First-principles data

Compound  Symmetry  System  Functional  Result
marcasite-type osmium diphosphide  -  uniaxially strained by -0.8% along [010]  r²SCAN  E(ε) − E(0) 1.554 meV atom⁻¹; σ (uniaxial, tension positive) -4.304 GPa
SnGe2Si  Cm  +1.5% uniaxial strain along [100]  PET-OMat-S (machine-learned potential)  E(ε) − E(0) 1.801 meV atom⁻¹; σ (uniaxial, tension positive) 1.518 GPa
trigonal ordered In₀.₅Ga₀.₅P  P3m1, #156  +0.8% biaxial strain parallel to (0001)  GGA-PBE  E(ε) − E(0) 1.262 meV atom⁻¹; mean in-plane normal stress in the tension-positive convention 1.132 GPa
orthorhombic InAlPAs  Pmm2, #25  +2.4% biaxial strain parallel to (001)  GGA-PBE  E(ε) − E(0) 8.111 meV atom⁻¹; mean in-plane normal stress in the tension-positive convention 2.126 GPa
rhombohedral ordered Zr₀.₅Ti₀.₅N  R-3m, #166  -2.4% biaxial strain parallel to (0001)  SevenNet-0 (machine-learned potential)  E(ε) − E(0) 12.76 meV atom⁻¹; mean in-plane normal stress in the tension-positive convention -8.014 GPa
rhombohedral BiIn₃O₆  R3, #146  +1.2% biaxial strain parallel to (11-20)  GGA-PBE  E(ε) − E(0) 2.037 meV atom⁻¹; mean in-plane normal stress in the tension-positive convention 2.108 GPa
tetragonal Nb₂Zr₂N₃  I4/mmm, #139  uniaxial strain ∥ [110]: +3.6%, transverse dimensions constant  PET-OMat-S (machine-learned potential)  E(ε) − E(0) 17.74 meV atom⁻¹; σ (uniaxial, tension positive) 11.66 GPa
gallium nitride  -  +1.5% biaxial strain parallel to (11-20)  MACE-MPA-0+D3(BJ) (machine-learned potential)  E(ε) − E(0) 5.615 meV atom⁻¹; mean in-plane normal stress in the tension-positive convention 5.217 GPa
cubic cesium lead fluoride  Pm-3m, #221  -2% biaxial strain parallel to (001)  GGA-PBE  E(ε) − E(0) 6.372 meV atom⁻¹; mean in-plane normal stress in the tension-positive convention -2.006 GPa
rhombohedral Fe₃TeO₆  R3, #146  uniaxially strained by +0.75% along [0001]  SevenNet-0 (machine-learned potential)  E(ε) − E(0) 0.205 meV atom⁻¹; σ (uniaxial, tension positive) 0.753 GPa
cubic magnesium plumbide  Fm-3m, #225  +1.5% biaxial strain parallel to (001)  EAM (force field)  E(ε) − E(0) -0.309 meV atom⁻¹; mean in-plane normal stress in the tension-positive convention -0.088 GPa
BaPbSn2O6  Amm2  +3% biaxial strain in the (001) plane  GGA-PBE  E(ε) − E(0) 19.38 meV atom⁻¹; mean in-plane normal stress in the tension-positive convention 6.973 GPa